zinc-blende ZnSe (F-43m, #216), V_Zn-V_Zn pair, charge -2, atom: Se with 1 Se at 2.44 Å and 2 Zn at 2.49 Å, 1.9 Å from the defect
functional: HSE06 ΔSCF on r2SCAN geometries
remark: such values missed their lab check, which had only other elements
Se 3d BE shift vs. pristine crystal: -0.09 eV